Simulation summary

Q: What does r²SCAN give for nitrogen at a Σ13 (510)[001] symmetrical tilt grain boundary in body-centered cubic molybdenum (interstitial solute, N/A = 1.32 nm⁻²)?
A: The closest N-Mo approach is 2.05 Å, the N solute Bader net charge is -1.56 e and the segregation-induced normal expansion of the grain boundary, relative to the undecorated boundary is 0.09 Å.